Simulation summary

Formula; Space group; System; Functional; Remark; Phononic thermal conductivity at 300 K with 1 × 10²¹ defects per cubic centimetre [W m-1 K-1]
3C-SiC; F-43m; In on Si's site, charge -1, no free-carrier scattering; HSE06 (partly with r²SCAN force constants) + T-matrix and Boltzmann transport; "the same calculation in r2SCAN missed its lab check on dopants that give free carriers; the defect's scattering is probably a little low; may not be converged in the phonon mesh; rough, as it's largely extrapolated to long waves; from a small supercell, whose images affect the defect strongly"; 71.8